Calculated properties

Calculations on an O atom (bonded to 2 In, 1 Ga and 1 Zn; 3.71 Å from the defect) at interstitial H (charge +1; as a hydroxyl; nearest metals In at 2.6 Å, In at 2.6 Å, In at 2.9 Å, Ga at 3.1 Å and In at 3.1 Å) in low-density amorphous InGaZnO4 (5.24 g/cm³) with r2SCAN (remark: such values missed their lab check; a learned potential made the glass) yield a ¹⁷O quadrupole coupling constant (C_Q) of -1.94 MHz and a η_Q of 0.87.